With r²SCAN, we obtain for B1 KF (biaxial ε∥ = +2.4%, (001) plane) a strain energy Es of 4.307 meV/atom and a mean in-plane stress (negative in compression) of 1.780 GPa.